(110) NiF<sub>2</sub>, reaction Ni(HCOO)* + F* + HCOOH(g) → Ni(HCOO)2* + HF(g) at a top Ni atom (originally bonded to 5 F), 1.20 nm² cell by r²SCAN+rVV10 (remark: not checked against measurements) -> reaction energy of the ligand's uptake -0.39 eV
fluorinated (-111) surface of monoclinic HfO<sub>2</sub> with 18.3 F atoms per nm², reaction Hf(NMe2)* + F* + HNMe2(g) → Hf(NMe2)2* + HF(g) at a top Hf atom (originally bonded to 6 F; already out on the surface, 6.3 Å from its lattice site), in a rebuilt form of the surface, 1.31 nm² cell by rev-vdW-DF2//r²SCAN+rVV10 (remark: not checked against measurements; includes a rearrangement of the surface; the surface has many rebuilt forms, and lower ones may exist; the surface is metastable, as it has a lower form) -> reaction energy of the ligand's uptake 0.98 eV
amorphous-state ZrF<sub>4</sub>, reaction Zr* + F* + Si(CH3)3(OCH3)(g) → Zr(OCH3)* + SiF(CH3)3(g) at a top Zr atom (originally bonded to 6 F), 1.39 nm² cell by RPBE//r²SCAN+rVV10 (remark: not checked against measurements; one site of one small amorphous model) -> reaction energy of the ligand's uptake -0.47 eV
(110) ZnF<sub>2</sub>, reaction Zn(CH3COO)* + F* + CH3COOH(g) → Zn(CH3COO)2* + HF(g) at a top Zn atom (originally bonded to 5 F), 1.65 nm² cell by HSE06-D3(BJ)//r²SCAN+rVV10 (remark: not checked against measurements; a state may be metastable) -> reaction energy of the ligand's uptake -0.20 eV
(0001) surface of fluorinated α-Al<sub>2</sub>O<sub>3</sub>, 10.2 F atoms/nm², reaction Al* + F* + Si(CH3)3(OCH3)(g) → Al(OCH3)* + SiF(CH3)3(g) at a top Al atom (originally bonded to 3 F and 3 O), in a rebuilt form of the surface, 1.37 nm² cell by ωB97M-V//r²SCAN+rVV10 (remark: not checked against measurements; the surface has many rebuilt forms, and lower ones may exist) -> reaction energy of the ligand's uptake -1.09 eV
bare rutile-phase TiO<sub>2</sub>(110) slab, reaction Ti(OiPr)2* + iPrOH(g) → Ti(OiPr)3* + H* (on O) at a top Ti atom (originally bonded to 5 O), 1.15 nm² cell by ωB97M-V//r²SCAN+rVV10 (remark: not checked against measurements; a state may be metastable; sensitive to the slab's thickness) -> reaction energy of the ligand's uptake -1.41 eV
α-AlF<sub>3</sub>(01-12) + 1 AlF<sub>3</sub>, reaction Al* + F* + iPrOH(g) → Al(OiPr)* + HF(g) at the added Al atom (originally bonded to 5 F), 1.92 nm² cell by RPBE//r²SCAN+rVV10 (remark: not checked against measurements) -> reaction energy of the ligand's uptake 0.48 eV
(001) SnF<sub>4</sub>, reaction Sn* + F* + Hdmae(g) → Sn(dmae)* + HF(g) (dmae = 2-dimethylaminoethoxide) at a top Sn atom (originally bonded to 6 F), 1.65 nm² cell by HSE06-D3(BJ)//r²SCAN+rVV10 (remark: not checked against measurements) -> reaction energy of the ligand's uptake -1.17 eV
(-111) HfF<sub>4</sub>, reaction Hf(CH3)3* + F* + CH4(g) → Hf(CH3)4* + HF(g) at a top Hf atom (originally bonded to 6 F), 1.78 nm² cell by rev-vdW-DF2//r²SCAN+rVV10 (remark: not checked against measurements) -> reaction energy of the ligand's uptake 3.11 eV
CuCl2(001), reaction Cu* + Cl* + CF3COOH(g) → Cu(CF3COO)* + HCl(g) at a top Cu atom (originally bonded to 4 Cl), 1.67 nm² cell by rev-vdW-DF2//r²SCAN+rVV10 (remark: not checked against measurements; a lower magnetic state may exist; its electronic state is in doubt) -> reaction energy of the ligand's uptake 0.70 eV
(111) BaF<sub>2</sub>, reaction Ba* + F* + SiCl4(g) → BaCl* + SiFCl3(g) at a top Ba atom (originally bonded to 7 F), 1.48 nm² cell by ωB97M-V//r²SCAN+rVV10 (remark: not checked against measurements) -> reaction energy of the ligand's uptake -0.85 eV
(100) LiF, reaction Li* + F* + iPrOH(g) → Li(OiPr)* + HF(g) at a top Li atom (originally bonded to 5 F), 1.18 nm² cell by RPBE//r²SCAN+rVV10 (remark: not checked against measurements) -> reaction energy of the ligand's uptake 1.50 eV
(100) ScF<sub>3</sub> at the fivefold site, reaction Sc* + F* + CH3COOH(g) → Sc(CH3COO)* + HF(g) at a top Sc atom (originally bonded to 5 F), 1.62 nm² cell by HSE06-D3(BJ)//r²SCAN+rVV10 (remark: not checked against measurements; includes a rearrangement of the surface) -> reaction energy of the ligand's uptake -0.83 eV
(01-12) InF<sub>3</sub>, reaction In* + en(g) → In(en)* (en = ethylenediamine) at a top In atom (originally bonded to 6 F), 1.17 nm² cell by rev-vdW-DF2//r²SCAN+rVV10 (remark: not checked against measurements) -> reaction energy of the ligand's uptake -2.43 eV
(111) CdF<sub>2</sub>, reaction Cd(HCOO)* + F* + HCOOH(g) → Cd(HCOO)2* + HF(g) at a top Cd atom (originally bonded to 7 F), 1.50 nm² cell by rev-vdW-DF2//r²SCAN+rVV10 (remark: not checked against measurements; a state may be metastable) -> reaction energy of the ligand's uptake -0.20 eV
β-Si3N4(0001) with 6.0 F and 6.0 NH per nm², reaction Si* + F* + Htfac(g) → Si(tfac)* + HF(g) (tfac = trifluoroacetylacetonate) at a top Si atom (originally bonded to 3 N and 1 F), 1.50 nm² cell by RPBE//r²SCAN+rVV10 (remark: not checked against measurements) -> reaction energy of the ligand's uptake 1.42 eV
AlN(0001) with three F for every four top Al atoms, reaction Al* + F* + HCOOH(g) → Al(HCOO)* + HF(g) at a top Al atom (originally bonded to 3 N and 3 F), 1.33 nm² cell by ωB97M-V//r²SCAN+rVV10 (remark: not checked against measurements; the polar slab has an unscreened field) -> reaction energy of the ligand's uptake -1.53 eV
(110) CuCl, reaction Cu(PMe3)* + PMe3(g) → Cu(PMe3)2* at a top Cu atom (originally bonded to 3 Cl), 1.60 nm² cell by ωB97M-V//r²SCAN+rVV10 (remark: not checked against measurements; a state may be metastable; the whole slab distorted, so it may not be the real surface) -> reaction energy of the ligand's uptake -1.10 eV
α-PdCl<sub>2</sub> (110), reaction Pd(PEt3)* + PEt3(g) → Pd(PEt3)2* at a top Pd atom (originally bonded to 4 Cl), 1.55 nm² cell by HSE06-D3(BJ)//r²SCAN+rVV10 (remark: not checked against measurements) -> reaction energy of the ligand's uptake -1.94 eV
beta-PbF<sub>2</sub> (111), reaction PbH* + F* + H2(g) → PbH2* + HF(g) at a top Pb atom (originally bonded to 7 F), 1.35 nm² cell by HSE06-D3(BJ)//r²SCAN+rVV10 (remark: not checked against measurements; a state may be metastable; may include a rearrangement of the surface) -> reaction energy of the ligand's uptake 1.20 eV
amorphous HfF4, reaction Hf(OCH3)2* + F* + CH3OH(g) → Hf(OCH3)3* + HF(g) at a top Hf atom (originally bonded to 6 F), 1.39 nm² cell by RPBE//r²SCAN+rVV10 (remark: not checked against measurements; one site of one small amorphous model) -> reaction energy of the ligand's uptake 0.51 eV
LaF3(0001), reaction La(OH)2* + F* + H2O(g) → La(OH)3* + HF(g) at a top La atom (originally bonded to 9 F), 1.33 nm² cell by rev-vdW-DF2//r²SCAN+rVV10 (remark: not checked against measurements) -> reaction energy of the ligand's uptake 0.70 eV
surface-fluorinated rutile-type SnO<sub>2</sub>(110) with an areal F density of 9.3 nm⁻², reaction Sn* + F* + H(Me2amd)(g) → Sn(Me2amd)* + HF(g) (Me2amd = N,N'-dimethylacetamidinate) at a top Sn atom (originally bonded to 5 O and 1 F), 1.29 nm² cell by r²SCAN+rVV10 (remark: not checked against measurements; sensitive to the slab's thickness) -> reaction energy of the ligand's uptake -0.25 eV